DFT results

Crystal	Space group	Theory	Result
SrAg4In6	P-6m2	DFT-r2SCAN	nearest neighbours (Ag–In) 2.82 Å; nearest neighbours (Sr–In) 3.60 Å
Na3MoH8	I-42m	DFT-r2SCAN	nearest neighbours (Mo–H) 1.74 Å; nearest neighbours (Na–H) 2.25 Å
K2PtH4	P42/mnm	DFT-r2SCAN	nearest neighbours (Pt–H) 1.65 Å; nearest neighbours (K–H) 2.82 Å
K2CdNpO6	Fm-3m	DFT-r2SCAN	nearest neighbours (Np–O) 1.98 Å; nearest neighbours (Cd–O) 2.24 Å; nearest neighbours (K–O) 2.99 Å
Ba3Pt2Sn4	C2/m	DFT-r2SCAN	nearest neighbours (Pt–Sn) 2.63 Å; nearest neighbours (Ba–Pt) 3.53 Å; nearest neighbours (Ba–Sn) 3.54 Å
NaAgNpBr6	P-31c	r2SCAN+U	nearest neighbours (Np–Br) 2.78 Å; nearest neighbours (Ag–Br) 2.89 Å; nearest neighbours (Na–Br) 2.94 Å
SrAu2O4	I41/a	DFT-r2SCAN	nearest neighbours (Au–O) 2.01 Å; nearest neighbours (Sr–O) 2.61 Å
NaYMnBr6	P-31c	r2SCAN+U+rVV10	nearest neighbours (Mn–Br) 2.70 Å; nearest neighbours (Y–Br) 2.79 Å; nearest neighbours (Na–Br) 2.95 Å
Ca2ScPd3	P4/mmm	DFT-r2SCAN	nearest neighbours (Sc–Pd) 2.82 Å; nearest neighbours (Ca–Pd) 3.00 Å
V4O7F5	P1	r2SCAN+U	nearest neighbours (V–O) 1.61 Å; nearest neighbours (V–F) 1.86 Å
BaSiP2	I-42d	r2SCAN+rVV10	nearest neighbours (Si–P) 2.26 Å; nearest neighbours (Ba–P) 3.22 Å
Cs3SrCu2(SCN)7	I-42m	DFT-r2SCAN	nearest neighbours (C–N) 1.17 Å; nearest neighbours (C–S) 1.64 Å; nearest neighbours (Cu–S) 2.30 Å; nearest neighbours (Sr–N) 2.71 Å; nearest neighbours (Cs–N) 3.16 Å; nearest neighbours (Cs–C) 3.61 Å
Ti2NiOsSb2	I-42d	DFT-r2SCAN	nearest neighbours (Ni–Sb) 2.57 Å; nearest neighbours (Ti–Os) 2.60 Å
Sr2PdTeO6	C2/m	DFT-r2SCAN	nearest neighbours (Te–O) 1.90 Å; nearest neighbours (Pd–O) 2.02 Å; nearest neighbours (Sr–O) 2.45 Å
Zr2CrPd9	P4/mmm	DFT-r2SCAN	nearest neighbours (Zr–Pd) 2.77 Å; nearest neighbours (Cr–Pd) 2.79 Å; nearest neighbours (Pd–Pd) 2.79 Å
C15H19CoO	P-1	r2SCAN+rVV10	nearest neighbours (H–C) 1.08 Å; nearest neighbours (C–O) 1.23 Å; nearest neighbours (C–C) 1.42 Å; nearest neighbours (Co–C) 1.95 Å
Sc2P	Pnma	DFT-r2SCAN	nearest neighbours (Sc–P) 2.63 Å
RbReO3S	P21/c	DFT-r2SCAN	nearest neighbours (Re–O) 1.73 Å; nearest neighbours (Re–S) 2.15 Å; nearest neighbours (Rb–O) 2.90 Å
BaPbMgTe3	P21/m	r2SCAN+rVV10	nearest neighbours (Mg–Te) 2.74 Å; nearest neighbours (Pb–Te) 3.07 Å; nearest neighbours (Ba–Te) 3.46 Å
Fe14ZnGa	Cmmm	DFT-r2SCAN	nearest neighbours (Fe–Fe) 2.45 Å; nearest neighbours (Fe–Ga) 2.49 Å; nearest neighbours (Fe–Zn) 2.49 Å
VF4	Cmmm	r2SCAN+U+rVV10	nearest neighbours (V–F) 1.73 Å
Rb2LuScS4	P-3m1	r2SCAN+rVV10	nearest neighbours (Sc–S) 2.63 Å; nearest neighbours (Lu–S) 2.68 Å; nearest neighbours (Rb–S) 3.26 Å
Hf2ZrIr	Cmcm	DFT-r2SCAN	nearest neighbours (Hf–Ir) 2.65 Å; nearest neighbours (Zr–Ir) 2.90 Å
MnFeRhAl	P-4m2	DFT-r2SCAN	nearest neighbours (Fe–Al) 2.56 Å; nearest neighbours (Mn–Fe) 2.56 Å; nearest neighbours (Mn–Rh) 2.57 Å; nearest neighbours (Rh–Al) 2.57 Å
Ba5LaS6	C2/m	r2SCAN+rVV10	nearest neighbours (La–S) 2.98 Å; nearest neighbours (Ba–S) 3.14 Å
V2(HPO4)3(PO4)	P1	r2SCAN+U	nearest neighbours (H–O) 0.99 Å; nearest neighbours (P–O) 1.48 Å; nearest neighbours (V–O) 1.83 Å
RbNp(PO4)2	C2/m	DFT-r2SCAN	nearest neighbours (P–O) 1.48 Å; nearest neighbours (Np–O) 2.08 Å; nearest neighbours (Rb–O) 3.00 Å
ZrPd7	I4/mmm	DFT-r2SCAN	nearest neighbours (Pd–Pd) 2.79 Å; nearest neighbours (Zr–Pd) 2.79 Å
Y6MnSb2	P-62m	r2SCAN+rVV10	nearest neighbours (Y–Mn) 2.94 Å; nearest neighbours (Y–Sb) 3.16 Å
Sr6(Te2O6)(TeO3)2Br4	C2/m	DFT-r2SCAN	nearest neighbours (Te–O) 1.85 Å; nearest neighbours (Sr–O) 2.42 Å; nearest neighbours (Sr–Br) 3.25 Å
Li4CoRuO6	C2	r2SCAN+U	nearest neighbours (Co–O) 1.92 Å; nearest neighbours (Ru–O) 1.95 Å; nearest neighbours (Li–O) 2.02 Å
BaCu(CO3)F2	P63/m	r2SCAN+U	nearest neighbours (C–O) 1.28 Å; nearest neighbours (Cu–F) 1.90 Å; nearest neighbours (Ba–F) 2.87 Å